Computed values

At the PBEsol level, Ni3B in R-3c shows a frequency of the lowest Γ-point optical mode (negative values denote imaginary frequencies) of 82.46 cm^-1.
According to PBEsol, Be2Mg2STe3 in P-4m2 has a frequency of the lowest Γ-point optical mode (negative values denote imaginary frequencies) of 28.97 cm^-1, an average ε∞ of 6.404, a n∞ (orientational average) of 2.531 and a refractive index difference ne − no of 0.008.
At the PBEsol level, HfSe in I41md shows a frequency of the lowest Γ-point optical mode (negative values denote imaginary frequencies) of 110.7 cm^-1.
According to r2SCAN+D3(BJ)-ATM, LaHfNbO6 in P-31c (-0.5% (0001) biaxial strain) has a frequency of the lowest Γ-point optical mode (negative values denote imaginary frequencies) of 66.14 cm^-1, an average ε∞ of 4.313, a n∞ (orientational average) of 2.077 and a refractive index difference ne − no of -0.172.